Task: estimate the ωB97X-D3(BJ) result for the encounter complex in the gas-phase protolytic reaction of Ga(CH<sub>3</sub>O)<sub>2</sub>F with CH<sub>3</sub>OH yielding Ga(CH<sub>3</sub>O)<sub>3</sub> and HF (spin singlet).
Answer: r(Ga–F) of the scissile bond 1.79 angstrom, Mayer bond order (MBO) of the Ga–F bond cleaved during the reaction 0.91, r(H–O) of the scissile bond 0.97 angstrom, Mayer bond order (MBO) of the H–O bond cleaved during the reaction 0.94, separation of the gallium and oxygen atoms between which the reaction forms a bond 2.06 angstrom and Mayer bond index of the Ga-O bond that the reaction creates 0.42